Computed values

crystal & case & theory & remark & result \\
\hline
bare (0001) face of ruthenium & reaction HfCl4 → HfCl3* + Cl* at a full inhibitor layer of butyltrihydroxysilane (bound by Si(nBu)(OH)3 → SiC4H11O3* + ½ H2; 5.1 per nm²), 1.57 nm² supercell & optB88-vdW//r2SCAN+rVV10 & not checked against measurements; the inhibitors move aside, over an unknown barrier & reaction energy with the products still adsorbed, referenced to the separated reactants -0.30 eV \\
clean (100) surface of TiN & reaction RuO4 → RuO4* (between the inhibitors) at a full inhibitor layer of 1-hexyne (bound by BuCCH → C6H9* + ½ H2; 5.6 per nm²), 1.78 nm² supercell & rev-vdW-DF2//r2SCAN+rVV10 & not checked against measurements; other bonds change too; the inhibitors move aside, over an unknown barrier & reaction energy with the products still adsorbed, referenced to the separated reactants -4.67 eV \\
bare Co(0001) & reaction Ru(acac)2(CO)2 → Ru(acac)(CO)2* + acac* (Ru(acac)2(CO)2 = bis(acetylacetonato)dicarbonylruthenium), 1.47 nm² cell & RPBE//r2SCAN+rVV10 & not checked against measurements & reaction energy from the separated reactants to the adsorbed products, with the surface annealed 1.02 eV \\
OH-terminated amorphous HfO2 (6.7 OH nm⁻²) & reaction O-H* + Hf(NMe2)4 → O-Hf(NMe2)3* + HNMe2 (Hf(NMe2)4 = tetrakis(dimethylamido)hafnium) at a full inhibitor layer of CF3C2H4SH (bound by CF3C2H4SH + OH* → C3H4SF3* + H2O; 3.3 per nm²), 1.19 nm² supercell & ωB97M-V//r2SCAN+rVV10 & not checked against measurements; one patch of a glass that a learned potential made & reaction energy with the products still adsorbed, referenced to the separated reactants -0.80 eV \\